Computed values

formula  case  method  remark  result
Si(100)-(2×1), with one OH and one H on each dimer, and every OH on the same side of the row  band of the bend of OH bonded to Si (the higher in wavenumber of 2 such; one mode per cell) at the reacting site before the step O-H* + O-MoO2Cl* → (O)2MoO2* + HCl (earlier: MoO2Cl2 binds at O-H and loses Cl as HCl), 1.2 nm² cell  r2SCAN+rVV10  not checked against measurements  infrared intensity (per cell, field normal to the surface) 9.1 km/mol
amorphous InGaZnO4 with 6.9 OH per nm²  band of the Ga-O stretch of OH bonded to Ga (one mode per cell) at the reacting site before the step O-H* + O-SiH2(NEt2)* → (O)2SiH2* + HNEt2 (earlier: SiH2(NEt2)2 binds at O-H and loses NEt2 as HNEt2), 1.2 nm² cell  GGA-PBEsol  not checked against measurements; one small patch, and a learned potential made the glass; rough, from few k-points  infrared intensity (per cell, summed over both in-plane directions) 190 km/mol
α-cristobalite SiO2(101) slab bearing 4.9 single silanols (≡Si-OH) per square nanometer of surface  band of the O-H stretch of hydrogen-bonded OH bonded to Si (the higher in wavenumber of 2 such; one mode per cell) at the reacting site after the step O-SiMe3* + SiH2(NEt2)2 → O-SiH2(NEt2)* + SiMe3(NEt2) (earlier: SiMe3(NMe2) binds at O-H and loses NMe2 as HNMe2), cell area 1.6 nm²  r2SCAN+rVV10  not checked against measurements; the product may have lower forms  infrared intensity (per cell, field normal to the surface) 20 km/mol
pristine β-Si3N4(0001)  band of the C-H stretch of CH3 bonded to N (the lower in wavenumber of 2 such; one mode per cell) at the reacting site after the step SiMe3(NMe2) → SiMe3* + NMe2*, cell area 1.5 nm²  GGA-PBEsol  not checked against measurements; the product may have lower forms  infrared intensity (per cell, field normal to the surface) 7.7 km/mol
bare Ru(0001)  band of the bend of CH bonded to two C and Ru (mixed with the C-C stretch of CH bonded to two C and Ru; the 4th highest in wavenumber of 6 such; 2 modes per cell) at the reacting site after the step RuCp2 → C10H9Ru* + H* (RuCp2 dissociates at a C-H bond of a ring), 1.0 nm² cell  GGA-PBEsol  not checked against measurements; the product may have lower forms  infrared intensity (per cell, field normal to the surface) 2.7 km/mol
aminated m-HfO2(001) (bridging NH2: 3.8 nm⁻², bridging OH: 3.8 nm⁻²)  band of the O-H stretch of hydrogen-bonded OH bonded to two Hf (the higher in wavenumber of 2 such; one mode per cell) at the reacting site after the step N-H* + MoO2Cl2 → N-MoO2Cl* + HCl, cell area 1.1 nm²  GGA-PBEsol  not checked against measurements; the product may have lower forms  infrared intensity (per cell, field normal to the surface) 0.7 km/mol
clean Si0.25Ge0.75(001)-2×1  band of the bend of SiH bonded to two Ge and Si (2 modes per cell) at the reacting site after the step SiH3CH3(g) → SiH2CH3* + H* (at the two atoms of one dimer (bare Si and bare Si)), cell area 2.5 nm²  r2SCAN+rVV10  not checked against measurements; the product may have lower forms  infrared intensity (per cell, field normal to the surface) 0.4 km/mol